First-principles data

When 4H-SiC (P63mc) (P63mc starting geometry) is calculated with non-SCC DFTB (tight binding), the relative total energy (R3m phase taken as zero) is 2.31 meV per atom.